First-principles data

At the PBEsol (partly with r²SCAN force constants) + T-matrix and Boltzmann transport level, an iron-on-silicon substitution in 4H-silicon carbide (No. 186) (4H polytype, hexagonal (h) Si site, neutral, 1e20 defects/cm³) (remark: the same calculation in r2SCAN missed its lab check; from a small supercell, whose images affect the defect strongly) shows an average inverse relaxation time for phonon-defect scattering at 2 THz (mass term only) of 0.088 ns⁻¹, an average inverse relaxation time for phonon-defect scattering at 3 THz (mass term only) of 0.53 ns⁻¹, an average inverse relaxation time for phonon-defect scattering at 4 THz (mass term only) of 2.2 ns⁻¹, an average inverse relaxation time for phonon-defect scattering at 6 THz (mass term only) of 30 ns⁻¹, an average inverse relaxation time for phonon-defect scattering at 8 THz (mass term only) of 84 ns⁻¹ and an average inverse relaxation time for phonon-defect scattering at 12 THz (mass term only) of 40 ns⁻¹.